Crystal, Space group, System, Functional, Remark, Result
F_i in a-In-Ga-Zn-O (In:Ga:Zn = 1:2:1), -, "site where it relaxes to a fluoride ion in charge state -1, F coordinated to two Ga atoms at 1.89 and 2.21 Å, E_F at the CBM, relative to ½F2", HISS, a learned potential made the glass; not checked against measurements; one site in one model, E^f (q = -1) -4.02 eV
RuAl, No. 221, "F trapped at a vacancy of Al, 2 Al and 2 Ru neighbouring F, after migration of one Ru from its own sublattice to that of Al, energy to create the vacancy included, F supplied by F2 gas, Al removed to a pure Al reservoir", PBEsol on rescaled r²SCAN geometries, not checked against measurements, solution energy without ZPE correction 1.81 eV; heat of solution with the ZPE correction calculated in r2SCAN 1.81 eV
"IrH(PF3)3(a) → IrH(PF3)2(a) + PF3(a), IrAl(110), Al/Ir termination", -, -, RPBE//rev-vdW-DF2, this method puts whole depositions too far uphill, "reaction energy relative to isolated adsorbed species, without coadsorbate interactions -1.17 eV"
the reaction cyclo[C(CHC)CHCHCHCHCH]* → cyclo[C(CHC)CHCCHCHCH]* + H* on Ru(10-11), -, -, RPBE//rev-vdW-DF2, not checked against measurements, "reaction energy relative to isolated adsorbed species, without coadsorbate interactions 0.39 eV"